DFT results

unsupported 8-cation-layer (101) slab cleaved from ferroelectric o-Hf0.5Zr0.5O2 (Pca21), c-axis polarization, alternating hafnium and zirconium planes, NH3 uptake of 3 per 37 Å² per side | r²SCAN+rVV10 (remark: not checked against measurements; the bare film is only metastable; it may have no barrier to the lower form; some molecules are loosely bound and turn easily; sensitive to the arrangement of H; only metastable) | change in ionisation energy from the bare film (from the bulk band edge, mean of both faces) -1.73 eV
a free-standing (-111) film of 5 cation layers cut from monoclinic (P21/c) ZrO2, with 4 × (O replaced by 2 F) on each face per 44 Å² cell | one-shot HSE06 on r²SCAN+rVV10 orbitals and geometries (remark: not checked against measurements) | change in ionisation energy from the bare film (from the bulk band edge, mean of both faces) 2.36 eV